crystal, case, method, remark, "mean initial-state Ga 1s binding-energy shift (of the 8 bonded to 4 O, relative to the mean of all) [eV]", "mean initial-state Ga 1s binding-energy shift (of the 5 bonded to 5 O, relative to the mean of all) [eV]"
amorphous phase of In-Ga-Zn-O with 3:1:1 cation stoichiometry, "14 Ga atoms, quenched structure 8, no defects", r²SCAN, not checked against measurements; a learned potential made the glass, 0.05, -0.01